Simulation summary

[PBEsol on r²SCAN geometries] Y atom inserted into amorphous Al2O3, net charge +3, mean of the cells (remark: not checked against measurements; a learned potential made the glass; a lower path may be missing): E_m for migration 10 Å away from the lowest-energy site = 4.67 eV
[r²SCAN+rVV10 on r²SCAN geometries] an extra In atom in amorphous SiO2 of low density, charge +1, mean over cells (remark: not checked against measurements; the glass is a bond-switching model): E_m for migration 10 Å away from the lowest-energy site = 0.35 eV
[HSE06 on r²SCAN geometries] an extra Tl atom in organosilicate glass (SiCOH) with CH2 as a quarter of its bridges, charge +1, mean over cells (remark: not checked against measurements; the glass is a bond-switching model): E_m for migration 10 Å away from the lowest-energy site = 1.01 eV
[PBEsol on r²SCAN geometries] interstitial Al atom in normal-density a-SiO2 generated by bond switching, net charge +1, mean of the cells (remark: not checked against measurements; the glass is a bond-switching model; a lower path may be missing): E_m for migration 10 Å away from the lowest-energy site = 1.83 eV